Calculated properties

Q: What does r2SCAN give for an O atom (bonded to 2 Ga and 1 Zn; 3.97 Å from the defect) at an O vacancy holding one H (charge -1; as H on metal; the missing O was bonded to 1 In and 3 Ga; nearest metals Ga at 2.0 Å, Ga at 2.2 Å, Ga at 2.5 Å, In at 2.5 Å and In at 2.9 Å) in amorphous InGaZnO4 (a-InGaZnO4) (remark: not checked against measurements; a learned potential made the glass; metals trap two of the electrons, and in HSE06 such forms are almost never as stable as charge +1; without the cell's charged background, about 0.2 eV higher per unit of positive charge; with the core hole its sign may differ)?
A: The initial-state O 1s binding-energy shift (relative to its element's mean in the defect-free film) is -0.11 eV and the initial-state O 1s binding-energy shift (relative to the same atom without the defect) is -0.13 eV.